Computed values

Task: estimate the LAK ΔSCF on r²SCAN geometries result for an Al atom (bonded to 5 O at 1.82 to 2.05 Å; 3.1 Å into the amorphous Al2O3 from the electrode's outer plane) in a stack of amorphous Al2O3 between TaN(001) electrodes (remark: atoms' shifts narrowly missed their lab check; one small model of the interface; the stack has a lower, rebuilt form; the oxide's binding energies are probably too high).
Answer: core-level Al 2p binding energy (from the Fermi level, calibrated to one measured line) 76.68 eV

Q: What does LAK ΔSCF on r²SCAN geometries give for an Al atom (bonded to 1 C at 2.17 Å, 5 Ti at 2.90 to 3.06 Å and 1 Hf at 3.33 Å; bonded to the added C; in the electrode's outer plane) at C on O's site (0.4 Å outside the electrode's outer plane) in a stack of Ti$_{3}$AlC(001)/a-HfO$_{2}$/Ti$_{3}$AlC(001) MIM structure (remark: atoms' shifts narrowly missed their lab check; one small model of the interface; includes a wider rearrangement of the stack; atoms move off their sites; the stack's own moments are left out)?
A: The core-level Al 2p binding energy (from the Fermi level, calibrated to one measured line) is 72.60 eV.

Q: What does r²SCAN ΔSCF give for an Al atom (bonded to 3 O at 1.72 to 1.77 Å and 1 C at 1.89 Å; bonded to the added C; 2.8 Å into the amorphous Al2O3 from the electrode's outer plane) at C on O's site (0.9 Å outside the electrode's outer plane) in a stack of Mo(110)/amorphous Al$_{2}$O$_{3}$/Mo(110) with an excess of 6.2 O atoms nm⁻² (remark: atoms' shifts narrowly missed their lab check; one small model of the interface; the stack has a lower, rebuilt form; includes a wider rearrangement of the stack; atoms move off their sites; the oxide's binding energies are probably too high)?
A: The core-level Al 2p binding energy (from the Fermi level, calibrated to one measured line) is 73.56 eV.

Task: estimate the PBEsol ΔSCF on r²SCAN geometries result for an added Al atom (bonded to 3 O at 1.82 to 1.88 Å and 2 W at 2.69 to 2.92 Å; 0.6 Å outside the electrode's outer plane that the polarization points towards) at Al on W's site (0.6 Å outside the electrode's outer plane that the polarization points towards) in a stack of orthorhombic Hf$_{0.5}$Zr$_{0.5}$O$_{2}$ capacitor with W(001) electrodes and 6.0 excess oxygen atoms per nm² (remark: atoms' shifts narrowly missed their lab check; one small model of the interface; the stack has a lower, rebuilt form; the oxide's binding energies are probably too high).
Answer: core-level Al 2p binding energy (from the Fermi level, calibrated to one measured line) 73.86 eV